First-principles data

With r2SCAN, we obtain for Hf2Ru (P4/mmm) an a of 3.228 Å, a unit-cell edge length c of 10.64 Å, a crystallographic density D_x of 13.72 g/cm³, a mean nearest-neighbour (NN) spacing of 2.844 Å and a Hf–neighbour distance averaged over the 8 closest atoms of 2.947 Å.
With r2SCAN, we obtain for La2AuZnSiGe (P3m1) (2 + 2 superlattice) a heat of formation of -0.85 eV/atom.
Calculations on TiTaRe2Mo2 (Pm) (2 + 2 superlattice) with PBEsol yield a density of states within about 0.4 eV of the Fermi energy of 1.058 states/eV per atom.
Calculations on Zr₂SnPt (C2/m, monoclinic) (2/2 superlattice) with PBEsol yield a density of states within about 0.4 eV of the Fermi energy of 0.715 states/eV per atom, a G_H of 42.35 GPa, an E_Hill of 114.3 GPa, a VRH Poisson's ratio of 0.350, a longitudinal sound velocity v_l (polycrystalline) of 4.297 km/s and an isotropic aggregate V_S of 2.065 km/s.
Calculations on Ba₄Hg₃Ga (Pmm2, orthorhombic) with r2SCAN yield a heat of formation of -0.50 eV/atom.
Calculations on TiCo₂CuGa₂ (Amm2, orthorhombic) with r2SCAN yield a volume of 12.4 Å³/atom.
With r2SCAN, we obtain for ordered Ta₀.₅Nb₀.₅As₂ (P2/m, monoclinic) (1/1 superlattice) a heat of formation of -0.58 eV/atom.
With r2SCAN, we obtain for InGa2As2Sb (Imm2) an a of 4.199 Å, a b-axis lattice constant of 12.70 Å, a unit-cell edge length c of 5.969 Å, a crystallographic density D_x of 5.487 g/cm³, a mean nearest-neighbour (NN) spacing of 2.523 Å and an As–neighbour distance averaged over the 4 closest atoms of 2.530 Å.
Calculations on α-silver gallium oxide with r2SCAN+D4 (remark: doubtful: it includes the strain energy of another functional's geometry) yield a heat of formation of -1.49 eV/atom.
Calculations on AuIn (P63/mmc) with MS0 yield a heat of formation of -0.33 eV/atom. Experiment gives AuIn (phase not stated) a formation enthalpy of -10.8 kcal/mol (298.15 K).
With PET-OMat-S (machine-learned potential), we obtain for La2CoPdGe4Si2 (P4mm) (1 + 1 superlattice) a heat of formation of -0.65 eV/atom.
With PBEsol, we obtain for MgAgHf₂Zr₂Pd₂ (P4mm, tetragonal) (2/2 superlattice) a volume of 18.9 Å³/atom.